Within r²SCAN, TlAsF6 (11-20) (R-3) (11.3 Å thick) is found to have an IP of 9.06 eV. Within GGA-PBEsol, CsFe2Sb2 (I4/mmm) (remark: doubtful: the cells may differ in a second way, such as a distortion that only some of them made, so their differences needn't come from the stated change) is found to have a magnetic moment per atom of 0.74 μ_B/atom.